DFT results

Task: estimate the LDA result for Si-polar (111) 3C-SiC with a 2:1 mixed monolayer of H and SH.
Answer: reaction energy for surface grafting -0.186 eV per site and ionisation energy 6.18 eV